Simulation summary

- bare Si(100), with buckled dimers (p(2×2)), surface Si atom (bonded to 3 Si, and to C of the adsorbate; 0.2 Å below the adsorbate-free surface's top heavy atom; one of 2 alike) beside reacted InMe3 (split into CH3In (on Si) and 2 × CH3 (on Si)), coverage 0.85 per nm²: HSE06 ΔSCF on r²SCAN+rVV10 geometries (remark: its lab check passed, but had no case like this; other products may be lower) Si 2p3/2 core ionization energy (relative to the vacuum level of the surface with no adsorbate, calibrated using one experimental peak) 104.46 eV, ΔE_B(Si 2p3/2) relative to the substrate line 0.16 eV
- amorphous SiO2 with 4.1 Si-CH3 per nm², surface Si atom (bonded to 4 O; 2.2 Å below the adsorbate-free surface's top heavy atom) beside reacted ClF3 (split into ClF (with no bond to the surface), CH3F (with CH3 from the slab, with no bond to the surface) and F (on Si)), coverage 0.69 per nm²: r²SCAN ΔSCF on r²SCAN+rVV10 geometries (remark: its lab check passed, but had no case like this; one small patch, and a learned potential made the glass; other products may be lower) Si 2p3/2 core ionization energy (relative to the vacuum level of the surface with no adsorbate, calibrated using one experimental peak) 108.09 eV, ΔE_B(Si 2p3/2) relative to the substrate line 0.01 eV, initial-state term of ΔE_B(Si 2p3/2) relative to the substrate line -0.12 eV, final-state (screening) contribution to the Si 2p3/2 binding energy shift from the substrate line 0.13 eV